{"formula": "Cu₃Ni", "sg": "Fm3̄m", "case": "lattice parameters set to Cu₃Al values", "xc": "r²SCAN", "mean nearest-neighbour (NN) spacing [angstrom]": 2.505, "mean distance between the nickel site and the 8 closest atoms [angstrom]": 2.505}